DFT results

formula  symmetry  system  theory  remark  axial ⁹¹Zr hyperfine coupling b (A∥ = a + 2b) [MHz]
monoclinic ZrO₂  P2₁/c, monoclinic  substitutional Hg on the Zr site, charge -1, spin 1/2, about C1 symmetry, nucleus: Zr with 7 O at 2.01 to 2.33 Å, 4.67 Å from the atom with the most spin  PBEsol on HSE06 geometries  this charge is never the stable one; the isotropic part lacks core polarization  -2.64
ordered Hf₀.₅Zr₀.₅O₂  Pc, monoclinic  N–Si complex (N_O–Si_Hf), polar orthorhombic phase, Hf and Zr in alternate (001) planes, charge +2, spin 1/2, on the O site with 2 Hf and 2 Zr at a mean 2.19 Å, about C1 symmetry, nucleus: Zr with 6 O at 2.00 to 2.17 Å and 1 N at 2.39 Å, 2.39 Å from the atom with the most spin  DD-PBE0 on HSE06 geometries  the isotropic part lacks core polarization  0.30